| Crystal | Symmetry | System | Theory | Remark | Result |
|---|---|---|---|---|---|
| Al2O3/GaN(0001) interface | - | Ga atom (bonded to 3 N at 1.91 to 1.93 Å and 1 O at 1.99 Å; 3.9 Å from the defect's centre; 0.9 Å into the GaN from the interface at the Ga face (0001) of GaN) at an O vacancy with added H (charge +3; 2.7 Å into the amorphous Al2O3 from the interface at the Ga face (0001) of GaN) in a stack | PBEsol ΔSCF on HSE06 geometries | atoms' shifts narrowly missed their lab check; one small model of the interface; the glass has partly ordered; includes a wider rearrangement of the stack; atoms move off their sites; the passivant doesn't stay bonded at the defect | Ga 2p core-level shift (CLS) from the mean binding energy inside the GaN in the absence of the defect 1.17 eV; initial-state part of ΔE_B(Ga 2p) w.r.t. the mean E_B of interior sites in GaN with the defect absent 0.96 eV; Ga 2p final-state shift vs. the average peak position in the interior of the pristine GaN 0.21 eV |
| Si3H8* → SiH3SiHSiH3* + H* on CsCl-type RuSi(110), Ru/Si termination, 6.2 CO per nm² precoverage | - | surface cell area 0.97 nm² | harmonic transition-state theory on r²SCAN+rVV10//rev-vdW-DF2 | the same calculation in rev-vdW-DF2 missed its lab check on clean surfaces' barriers; it may split as it lands; the barrier may be too high, as the path starts above the reactants' lowest state | lg(k_fwd/s⁻¹) at 200 °C 3.7; lg(k_fwd/s⁻¹) at 300 °C 5.3; lg(k_fwd/s⁻¹) at 400 °C 6.5 |
| Zr-doped layered hexagonal Al0.75Sc0.25N with charge-compensating cation vacancies (Zr on 6.25%, vacancies on 2.08% of cation sites), layers held flat | - | ε_xx = ε_yy = 0% referred to the wurtzite phase's (0001) plane, one SQS realization, Al32Sc12Zr3N48 | DFT (LDA) | not checked against measurements | energy relative to the wurtzite film 155.3 meV per formula unit |
| dissociation of adsorbed Ta(CH3)3Cl2 into Ta(CH2)(CH3)2Cl2* and H* on Al-terminated Al3Ta(110) bearing 3.6 CH3CH(CH2)CH3 per nm² | - | surface cell area 1.4 nm² | rev-vdW-DF2 | this method missed its lab check on clean surfaces' barriers; the layer rearranges into a higher form than its reference, and a lower one may exist | barrier height from the adsorbed reactant to the transition state 1.58 eV; apparent activation energy relative to the gas-phase reactant 1.13 eV |
| TiN(111), with a full layer of O in the places of the next N, and H on one O in three | - | F atom (bonded to Ti of the surface; accepting an H bond from O) of reacted ClF3 (split into Cl (on Ti), 2 × F (on Ti) and HF (with H from the slab, with no bond to the surface)), coverage 1.08 per nm² | RPBE ΔSCF on r²SCAN+rVV10 geometries | not checked against measurements; an idealized termination; other products may be lower | ΔE_B(F 1s) + Φ(adsorbate-free surface), relative to the average over 3 F bonded to Cl in gaseous ClF3 -5.21 eV |
| hcp Ru (11-22)[1-100] symmetric tilt grain boundary containing Zr | - | 0.95 nm² per solute atom | DFT (PBEsol) | the same calculation in r2SCAN missed its lab check | segregation energy at the most stable site, relative to a substitutional site in bulk Ru (negative = favorable segregation) -0.61 eV |
| P_Si + H near the 4H-SiC/SiO2 interface (polar faces) | - | d = 0.8 Å into 4H-SiC, interface 1: SiO2/Si-face 4H-SiC(0001) | TASK | one site in one model; its depth differs with its charge; the same calculation in HSE06 missed its lab check | (+1/0) charge transition level above the VBM of 4H-SiC 2.52 eV |
| ordered Hf0.5Zr0.5O2 | #7 | complex of F on the O site and Y on the Hf site (F_O–Y_Hf), polar o-phase, (001) planes stacked Hf/Zr/Hf/Zr, q = -1, spin state S = 1/2, O site with a first shell of 1 Hf + 2 Zr at d_avg = 2.11 Å, local symmetry ~C1 | DD-PBE0 on HSE06 geometries | this charge is never the stable one | total fluorine spin population 0.01 electrons; total hafnium spin population 0.13 electrons; total oxygen spin population 0.30 electrons; total yttrium spin population 0.00 electrons; total zirconium spin population 0.55 electrons |
| indium gallium oxide (amorphous, 1 In per 2 Ga) | - | H atom (neighbours Ga at 1.56 Å (which has 3 O), Ga at 2.06 Å (4 O); nearest O at 2.38 and 2.54 Å) at an O vacancy with one H 3.7 Å away (charge 0; as H on metal; the missing O was bonded to 3 Ga; the metals nearest to the vacant site are Ga at 1.8 Å, Ga at 1.9 Å, In at 2.7 Å, Ga at 2.9 Å and Ga at 3.8 Å) | HSE06 on r²SCAN geometries | a learned potential made the glass; this form is never the stable one in HSE06 | atomic s spin population ρ_s in the PAW sphere 0.002 electrons |
| B2 Ta1 | #191 | migration of the Ru interstitial | optB86b-vdW on r²SCAN geometries | not checked against measurements | migration barrier within the (001) plane 3.79 eV; upper-bound activation energy for migration in three dimensions 3.99 eV; formation energy of the highest transition state for Ru migration, referenced to bulk Ru 10.00 eV; E_int − E_min, with E_int for the true interstitial and E_min for the lowest-energy form, on a host site 3.61 eV; activation energy for migration as a true interstitial, with no stop on a host atom's site 0.19 eV |
| Ge(111)-2×2 with adatoms, otherwise clean | - | reaction CH3* + H* → CH4(g) (recombinative desorption) at an adatom and the nearest rest atom (Ge-CH3 and Ge-H), 1.66 nm² surface cell | r²SCAN+rVV10 | - | TS distance between the C and H atoms that become bonded 1.64 angstrom; R(Ge-C) in the transition-state geometry, bond broken 2.53 angstrom; R(Ge-H) in the transition-state geometry, bond broken 1.72 angstrom; lower bound on ν‡ (imaginary mode, absolute value) 1150 cm-1 |
| β-Si3N4(10-10) slab terminated by 4.5 NH2 and 4.5 NH per square nanometer of surface | - | Cl atom (bonded to Si; one of 2 alike) of intact adsorbed SiH2Cl2, adsorption density 0.76 nm⁻² | r²SCAN ΔSCF on r²SCAN+rVV10 geometries | its lab check passed, but had no case like this | Cl 2p3/2 core-level binding energy (CLBE, from the surface's pre-adsorption vacuum level, aligned to one measured peak) 202.20 eV |